Computed values

MACE-MPA-0 (machine-learned potential) run on ScGaGeO (R3̄m) (remark: doubtful: it relaxed to a cell whose proportions differ from the given one's by over 8%) finished: shear modulus (Hill average) = 27.70 GPa, Young's modulus (Hill average) = 75.71 GPa, elastic constant C11 = 132.6 GPa, elastic constant C12 = 79.09 GPa, elastic constant C13 = 84.67 GPa, elastic constant C33 = 99.17 GPa
DFT (PBEsol) run on K₂Sb₂TiS₆ (P3̄) finished: shear modulus (Hill average) = 18.64 GPa, Young's modulus (Hill average) = 47.53 GPa, elastic constant C11 = 79.92 GPa, elastic constant C12 = 26.98 GPa, elastic constant C13 = 15.65 GPa